DFT results

GW (G0W0@PBE) predicts that SrSnO3 [Pm-3m] (at 20 GPa) has a theoretical band gap of 4.66 eV. As measured, SrSnO3 (Pnma) at ambient pressure has a band gap of 4.0 eV (approximate value).
DFT (r2SCAN) gives tetragonal CdZnSe2 [#115] (+3% biaxial strain parallel to (001)) a volume of 26.2 Å³ per atom.
DFT-PBE gives high-temperature clinoenstatite (MgSiO3) a formation energy of -2.83 eV per atom. In experiments on MgSiO3 (enstatite, Pbca), the formation enthalpy is -1545.6 kJ/mol (298.15 K).
PET-MAD-S 1.6 (machine-learned potential) predicts that monoclinic Sn5Si11 [#6] (remark: without LO-TO splitting) has a highest zone-center phonon frequency of 474 cm⁻¹.